Q: What does DFT (r2SCAN) give for an O atom (bonded to 3 Ga; to 4 Ga without the defect; 2.08 Å from the defect) at an O vacancy (charge 0; the missing O was bonded to 3 Ga; nearest metals Ga at 1.7 Å, Ga at 2.2 Å, Ga at 2.2 Å, Ga at 3.4 Å and Ga at 3.5 Å) in amorphous In-Ga mixed oxide with a molar In-to-Ga ratio of 1:5 (remark: such values missed their lab check; a learned potential made the glass; includes a lasting rearrangement of the glass)?
A: The ¹⁷O NMR quadrupolar coupling parameter C_Q is 5.37 MHz and the quadrupolar asymmetry parameter ηQ is 0.54.

Task: estimate the ωB97M-V/C-PCM//B3LYP-D4 result for HF-mediated Ge–O cleavage of Ge(OH)F2-OSiH3 in water (cluster model for the oxide of SiGe) (associative pathway, 3 additional explicit waters, etchant concentration 1 mol/L) (remark: this method missed its lab check).
Answer: G(TS1) − ΣG(isolated reactants) at 25 °C (Ge–F bond formation and 2 H transfers) 26.7 kJ mol⁻¹, ΔG of the first intermediate (adduct) vs. separated reactants at 25 °C -3.5 kJ mol⁻¹, G_rel of the second TS (H transfer and Ge–O bond formation, 25 °C, zero at the isolated reactants) 4.5 kJ mol⁻¹, G(INT2, adduct) − G(separated reactants) at 25 °C -27.6 kJ mol⁻¹, G(TS3, 2 H transfers) − ΣG(isolated reactants) at 25 °C -5.5 kJ mol⁻¹ and ΔG(INT3, adduct) vs. separated reactants at 25 °C -13.0 kJ mol⁻¹